DFT results

| Compound | Symmetry | System | Method | Result |
|---|---|---|---|---|
| ZrTiN2Br2 | Pmm2, #25 | in the ZrTiN2Cl2 lattice | PBE+D3(BJ) | average distance from each atom to its closest neighbor 2.236 Å; average distance from the Br site to its 2 nearest neighbors 2.635 Å |
| cubic STO | - | (001) plane strained biaxially by +1%, remaining dimensions unchanged | PBE | average distance from each atom to its closest neighbor 2.145 Å; distance from oxygen to the closest atom in its first coordination shell 1.971 Å; longest O–X distance (X = first-shell neighbor) 1.990 Å |
| indium monotelluride (InTe) | - | atomically thin sheet, in the InSe lattice | PBEsol | average distance from each atom to its closest neighbor 2.775 Å; z_max − z_min of the atomic positions 3.901 Å; average distance from the Te site to its 3 nearest neighbors 2.837 Å |
| CoNi2TeO6 | R3, #146 | [11-20]–[0001] shear strain: +3% | PBE | average distance from each atom to its closest neighbor 1.999 Å; distance from nickel to the closest atom in its first coordination shell 2.019 Å; longest Ni–X distance (X = first-shell neighbor) 2.161 Å |
| InGaAs2 | P-4m2 | on the lattice of InGaSb2 | PBEsol | average distance from each atom to its closest neighbor 2.708 Å; average distance from the As site to its 4 nearest neighbors 2.738 Å |
| Re2SSe3 | P3m1, #156 | in the W2SSe3 lattice | PBE+D3(BJ) | average distance from each atom to its closest neighbor 2.481 Å; average distance from the Re site to its 6 nearest neighbors 2.501 Å |
| HfMo | Pm-3m | on the lattice of TiMo | r²SCAN | average distance from each atom to its closest neighbor 2.730 Å; average distance from the Hf site to its 8 nearest neighbors 2.730 Å |
| Sc5In2N7 | I4/mmm, #139 | uniaxial [001] strain of +1.5%, laterally clamped | PBE | average distance from each atom to its closest neighbor 2.267 Å; distance from indium to the closest atom in its first coordination shell 2.283 Å; longest In–X distance (X = first-shell neighbor) 2.417 Å |
| TlNbSn2 | P63mc, #186 | in the TlNbGe2 lattice | PBE | average distance from each atom to its closest neighbor 2.829 Å; mean radius of the first coordination shell around the tin site 2.876 Å |
| W4SSe7 | P3m1 | -3% uniaxial strain along [11-20], other dimensions held | PBE+D3(BJ) | average distance from each atom to its closest neighbor 2.500 Å; distance from selenium to the closest atom in its first coordination shell 2.518 Å; longest Se–X distance (X = first-shell neighbor) 2.544 Å |
| In2Sc3Al3N8 | Pm | on the lattice of In2Ga3Al3N8 | PBE | average distance from each atom to its closest neighbor 1.943 Å; average distance from the Sc site to its 4 nearest neighbors 2.054 Å |
| zinc-blende GaSb | F-43m | +3% uniaxial strain along [001], other dimensions held | PBEsol | average distance from each atom to its closest neighbor 2.673 Å; distance from antimony to the closest atom in its first coordination shell 2.673 Å; longest Sb–X distance (X = first-shell neighbor) 2.673 Å |
| In2HfGeO7 | Cm, #8 | in the In2HfSiO7 lattice | PBEsol | average distance from each atom to its closest neighbor 1.874 Å; average distance from the Ge site to its 4 nearest neighbors 1.755 Å |
| Ti2CuAl | P4/mmm, #123 | (001) plane strained biaxially by +1%, remaining dimensions unchanged | r²SCAN | average distance from each atom to its closest neighbor 2.747 Å; distance from copper to the closest atom in its first coordination shell 2.691 Å; longest Cu–X distance (X = first-shell neighbor) 2.845 Å |
| Ta3Ge | Pm-3n | on the lattice of V3Ge | PBE | average distance from each atom to its closest neighbor 2.453 Å; average distance from the Ta site to its 14 nearest neighbors 2.768 Å |
| CoCuGeSi | Pm, #6 | uniaxial [010] strain of +1.6%, laterally clamped | PBEsol | average distance from each atom to its closest neighbor 2.318 Å; distance from germanium to the closest atom in its first coordination shell 2.321 Å; longest Ge–X distance (X = first-shell neighbor) 2.788 Å |